{"compound": "bare W(110)", "system": "tetrakis(dimethylamido)hafnium adsorbed on a full inhibitor layer of CF3COOH (bound by CF3COOH → C2OF3* + O* + ½ H2; 3.4 per nm²), 1.48 nm² cell", "method": "r²SCAN+rVV10", "remark": "not checked against measurements; the adsorbed precursor is ionized, so this holds only at about one per cell", "molecular adsorption energy (negative if bound) [eV]": -1.31}
{"compound": "amorphous SiO2 with 4.1 OH/nm²", "system": "H2 adsorbed on a full inhibitor layer of (diethylamino)trimethylsilane (bound by SiMe3(NEt2) + H* → SiC3H9* + C4H11N; 2.8 per nm²), in-plane cell area 1.45 nm²", "method": "r²SCAN+rVV10", "remark": "this method missed its lab check on layers' densities and losses; one patch of a glass that a learned potential made; the slab has a lower form", "molecular adsorption energy (negative if bound) [eV]": -0.02}
{"compound": "(0001)-oriented β-Si3N4 surface exposing 6.0 Si-H sites/nm² and 6.0 NH sites/nm²", "system": "(dimethylamino)trimethylsilane adsorbed, in-plane cell area 1.50 nm²", "method": "HSE06-D3(BJ)//r²SCAN+rVV10", "remark": "not checked against measurements", "molecular adsorption energy (negative if bound) [eV]": -0.69}
{"compound": "clean Ru(0001) surface", "system": "dichlorobis(cyclopentadienyl)hafnium adsorbed on a full inhibitor layer of acetylacetone (enol) (bound by Hacac → C5H7O2* + ½ H2; 2.5 per nm²), less one molecule per cell,, in-plane cell area 1.57 nm²", "method": "r²SCAN+rVV10", "remark": "not checked against measurements", "molecular adsorption energy (negative if bound) [eV]": -1.16}